Task: estimate the DFT-r2SCAN result for the (001) surface of BaBiBS$_{4}$ (C2/m, No. 12).
Answer: surface energy 0.2 J/m²

Q: What does r2SCAN+rVV10 give for Sc$_{4}$SbS$_{2}$ (Cmcm, No. 63)?
A: The energy of formation is -1.6 eV per atom.

Q: What does DFT-r2SCAN give for the (011) surface of AcAgSe$_{2}$ (P2$_{1}$/c, No. 14)?
A: The surface energy is 0.5 J/m².

Q: What does DFT-r2SCAN give for SrLa$_{2}$Cu$_{6}$ (P6/mmm, No. 191)?
A: The net moment is 0.0 μB per atom.